Simulation summary

- ordered Mg0.5Zn0.5S in Pnma: r²SCAN+D3(BJ)-ATM (remark: doubtful: it includes the strain energy of another functional's geometry) formation energy per atom -1.30 eV atom⁻¹
- Cd3HgSe4 in Pm, neutral Hg vacancy, 32-atom cell: WC (remark: doubtful: the moment doesn't fit the electron count, so bands are partly filled on this k-mesh) total spin magnetic moment of the cell 1.199 μ_B, largest on-site spin moment 0.090 μ_B
- InAl3P2As2 in P1: TPSSh calculated largest E_g near the Fermi energy 1.634 eV, calculated energy gap between occupied and unoccupied states 1.634 eV
- Se4 Ta5 in I4/m: PET-MAD-S 1.6 (machine-learned potential) mean atomic volume 18.4 A^3/atom
- Mo1 S4 Te2 W2, sheet: HSEsol calculated largest E_g near the Fermi energy 1.813 eV, calculated energy gap between occupied and unoccupied states 1.813 eV
- As3 Sc8 Se1 Te3 in R-3m, neutral missing Te atom (VTe), vs. pure elements, 30 atoms/cell: HSE06 hybrid DFT (remark: doubtful: it includes the strain energy of another functional's geometry) ΔE_f 3.63 eV
- Al4 Co1 Cu1 Ru2 in P4mm: HSE06 hybrid DFT magnetic moment 0.12 μB/atom
- In2GeTe6 in C2/c: r2SCAN meta-GGA directionally averaged hole effective mass (harmonic mean) 1.105 m_0, G_H 6.46 GPa, Hill Young's modulus E_H 16.34 GPa, ν_H 0.266, longitudinal acoustic velocity (polycrystalline average) 2.046 km/s
- Hf1 N1 Sc1 in P3m1, neutral Hf on the Sc site (HfSc), vs. pure elements, 27 atoms/cell: r2SCAN meta-GGA ΔE_f 0.08 eV
- Ru, substitutional Au atom (AuRu), on 1 of 36 sublattice sites: HSE06 hybrid DFT substitution energy 1.43 eV
- K1 O5 Ru1 Sr2 in Immm, (010) facet, 9.1-Å-thick slab: r2SCAN meta-GGA (remark: not the ground state) mean nearest-neighbour distance 2.130 angstrom, height difference between the highest and lowest nuclei in the film 8.557 angstrom, shortest nearest-neighbor distance 1.877 angstrom
- ordered W0.25Mo0.75C in Pmn21, neutral Mo on the W site (MoW), simulation box of 32 atoms: DFT (PBEsol) DOS within ~0.4 eV of E_F 0.214 states/eV per atom
- YScAl4N6 in Pm: PET-MAD-S 1.6 (machine-learned potential) G_H 95.99 GPa, Hill Young's modulus E_H 234.4 GPa, maximum phonon frequency at Γ (simulation cell) 806.8 cm⁻¹, ΔH_mix relative to YSc5N6 (P2/m) and YAl5N6 (P2/m) 78.76 meV atom⁻¹, ν_H 0.221, longitudinal acoustic velocity (polycrystalline average) 7.897 km/s
- Sr2OPo in P4/nmm, (100) surface, 9.6 Å film: DFT (PBEsol) electron affinity χ 2.29 eV
- Ag1 Ca1 Pd1 Si2 in I-4m2: r2SCAN meta-GGA DOS within ~0.2 eV of E_F 0.413 states/eV per atom
- Br2 Cs1 I1 in R-3m, (10-10) facet, 11.1-Å-thick slab: HSE12 electron affinity χ 3.50 eV
- Al2 Ga1 P3 in C2/m: optB88-vdW DOS within ~0.4 eV of E_F 0.393 states/eV per atom
- As2 Cd1 in I4122, In-for-As substitution (InAs), on 1 of 16 sublattice sites: DD-r²SCANH total spin magnetic moment of the cell 0.006 μ_B, largest on-site spin moment 0.002 μ_B
- Cu1 Ge1 Tb1 in P63mc, (11-20) facet, 4.2-Å-thick slab: DFT (PBEsol) surface formation energy 1.55 J/m^2
- TaSe2H in R3m: rev-vdW-DF2 (remark: without LO-TO splitting) top zone-centre optical mode 1274 cm⁻¹
- Fe2 Mn1 Ni3 in Amm2, (010) facet, 6.9-Å-thick slab: BEEF-vdW workfunction 4.59 eV
- Au1 Mo1 V2, (100) film, ~9 Å thick, indexed on the ordered crystal's axes, outermost Au replaced by Cu: r2SCAN meta-GGA (remark: doubtful) DOS within ~0.2 eV of E_F 0.781 states/eV per atom, spin polarization near E_F 24.21 %, largest on-site spin moment 2.223 μ_B
- Ag1 Ni1 O2, (001) film, ~7 Å thick, indexed on the ordered crystal's axes, outermost Ag replaced by Cu: DFT (PBEsol) magnetic moment 0.24 μB/atom
- Co1 Ga1 Ge1 in P4/nmm, (001) facet, 10.9-Å-thick slab: r2SCAN meta-GGA magnetic moment 0.22 μB/atom
- Cu9 In2 Ti1 in C2/m, neutral Cu on the In site (CuIn), simulation box of 36 atoms: v2-sregTM DOS within ~0.4 eV of E_F 0.531 states/eV per atom
- Au6 Cu5 In1, (001) film, thickness ≈ 13 Å, indexed as {110} in the underlying cubic cell, Ni substituted for the outermost Au: DFT (PBEsol) workfunction 4.88 eV
- Ni1 Sn1 in P63/mmc, (11-20) facet, 13.7-Å-thick slab: r²SCAN-L calculated energy band gap 0.00 eV
- Cd1 Ge1 O3 in C2/c, (001) facet, 5.3-Å-thick slab: DFT-LDA electron affinity χ 5.08 eV
- In1 La6 Sn2 in P-62m, (10-10) facet, 7.5-Å-thick slab: DFT (PBEsol) surface formation energy 1.02 J/m^2
- O4 Sc1 Ta1 in P2/m, sheet, thickness 1 layer: r2SCAN meta-GGA electron affinity χ 4.26 eV
- Tl2PtCl4Br2 in I4/mmm, (101) surface, 17.1 Å film: HISS (remark: doubtful: it includes the strain energy of another functional's geometry) surface formation energy 0.05 J/m^2
- Cl3 Rh1 Te6 in R-3c, neutral Cl interstitial (Cl_i), vs. pure elements, 40 atoms/cell: r²SCAN+rVV10 ΔE_f 0.04 eV